First-principles data

Cu (Fm3̄m, #225), Co-Co pair (Co on Cu's site), 108-site supercell, 4.38 Å apart on lattice sites 4.37 Å apart, 2 shared host neighbours, parallel moments; r2SCAN (remark: not checked against measurements; a lower filling of the d orbitals may be missing); E(antiparallel) − E(this state) 0.001 eV